Simulation summary

a-SiO2 (4.1 OH/nm²), reaction O-H* + Ru(EtCp)(dmpd) → O-Ru(EtCp)* + Hdmpd (Ru(EtCp)(dmpd) = (2,4-dimethylpentadienyl)(ethylcyclopentadienyl)ruthenium) at a full inhibitor layer of acetic acid (bound by AcOH + OH* → C2H3O2* + H2O; 3.4 per nm²), surface cell area 1.45 nm² by r2SCAN+rVV10 (remark: not checked against measurements; from a constrained structure, not a true saddle; one patch of a glass that a learned potential made; the slab has a lower form) => ETS relative to the separated reactants 1.03 eV, change in transition-state energy due to the inhibitor (inhibited − uninhibited, most favorable site on each) 1.58 eV
clean Ru(0001) surface, reaction HfI4 → HfI3* + I* at a full inhibitor layer of butylphosphonic acid (bound by BuPO3H2 → PC4H10O3* + ½ H2; 5.7 per nm²), less one molecule per cell,, surface cell area 1.57 nm² by rev-vdW-DF2//r2SCAN+rVV10 (remark: not checked against measurements; from a constrained structure, not a true saddle; includes a rearrangement of the surface; the inhibitors move aside, over an unknown barrier; the reference layer relaxed to a lower form; the top may be a constrained point on the way into the layer) => ETS relative to the separated reactants 1.96 eV, change in transition-state energy due to the inhibitor (inhibited − uninhibited, most favorable site on each) 6.89 eV